[SCAN] InGaN2 in P3m1, P3m1 order with 12% unlike pairs (remark: doubtful: it includes the strain energy of another functional's geometry): ΔE relative to the P3m1 ordered structure (25% unlike pairs) = -0.093 meV/atom
[r²SCAN] TiSiC₂ in P3m1, P3m1 ordering, 38% unlike pairs (remark: doubtful: it includes the strain energy of another functional's geometry): ΔE relative to the P3m1 ordered structure (25% unlike pairs) = 25.63 meV/atom
[PBEsol] ordered Ge₀.₅Si₀.₅C in P3m1, P3m1 ordering, 12% unlike pairs: ΔE relative to the P3m1 ordered structure (25% unlike pairs) = 0.732 meV/atom
[HSE06] ordered Sn₀.₅Si₀.₅C in P6₃mc, P3m1 ordering, 50% unlike pairs (remark: doubtful: it includes the strain energy of another functional's geometry): ΔE relative to the P3m1 ordered structure (25% unlike pairs) = -10.76 meV/atom
[PBEsol] TaSiC₂ in P3m1, P3m1 ordering, 38% unlike pairs (remark: doubtful: it includes the strain energy of another functional's geometry): ΔE relative to the P3m1 ordered structure (25% unlike pairs) = 50.68 meV/atom
[SevenNet-0 (machine-learned potential)] ordered Cd₀.₅Zn₀.₅S in P3m1, P3m1 ordering, 12% unlike pairs: ΔE relative to the P3m1 ordered structure (25% unlike pairs) = -0.325 meV/atom